compound & system & functional & result \\
\hline
TS of the protolysis Ta(CH3)2(NH2)Cl2(g) + NH3(g) → Ta(CH3)(NH2)2Cl2(g) + CH4(g) & singlet reaction channel & ωB97X-D3(BJ) & imag. freq. (abs. value) 1408 cm^-1; d(Ta–H) of the additional bond between the reactants 2.09 Å; Mayer bond order (MBO) of the additional Ta–H bond linking the reactants 0.15; net Hirshfeld charge on the first reactant moiety -0.04 e \\
sapphire (alumina) & substitutional hafnium on the aluminum site complexed with substitutional fluorine on the oxygen site, charge -2, atom: Al with 1 F at 1.82 Å and 5 O at 1.96 to 2.10 Å, 1.8 Å from the defect & DFT-r2SCAN & ground-state Bader charge of Al 2.00 e; change in Al Bader charge relative to the perfect crystal -0.51 e \\